DFT results

When Y (P63/mmc) is measured, the C66 is 24.7 GPa. Calculations on hcp Y (P63/mmc) with vdW-DF-cx yield an elastic constant C66 of 26.1 GPa.